Compound & Space group & Case & Functional & Remark & Result \\
\hline
germanium-doped 2H-MoS$_{2}$ (P63/mmc) at a doping level of 7.7×10²⁰ atoms/cm³ (2.08% S-site substitution) & - & bulk layered host at its undoped r2SCAN+rVV10 lattice constants, regularly spaced neutral dopants, without spin-orbit effects & TASK on r2SCAN+rVV10 geometries & not checked against measurements & energy of the conduction valley at K relative to the valley between Γ and K (undoped host) -0.071 eV; change on doping in the energy of the conduction valley at K relative to the valley between Γ and K 0.051 eV \\
MgO & Fm-3m & Os on Mg's site, net spin 1 μB at charge +1 and 0 μB at charge 0 & DD-r2SCAN & - & generalised configuration coordinate offset ΔQ between the +1 and 0 charge states 1.07 amu^½ Å; maximum ionic displacement between the +1 and 0 charge states 0.09 Å \\